Computed values

r2SCAN on r2SCAN+rVV10 geometries gives a surface Cu atom (bonded to 9 Cu, and to Si of the adsorbate; level with the adsorbate-free surface's top heavy atom; Cu-Cu 2.48 to 2.55 Å, Cu-adsorbate Si 2.73 Å) beside the adsorbed product of the step SiH2Cl2 → SiH2Cl* + Cl* on bare Cu(111) (coverage 1.14 per nm²) (remark: the product may have lower forms) a Cu Bader charge (ground state) of 0.08 e and a Cu Bader charge (core-hole state, incl. hole charge) of 0.58 e.